DFT results

compound & symmetry & functional & hole eff. mass (directional harmonic avg.) [mₑ] & VRH shear modulus G [GPa] & VRH Young's modulus [GPa] & stiffness matrix element C11 [GPa] & stiffness matrix element C12 [GPa] \\
\hline
Sc2S2Se & R-3m, no. 166 & rev-vdW-DF2 & 0.379 & 21.67 & 54.50 & 111.6 & 29.22 \\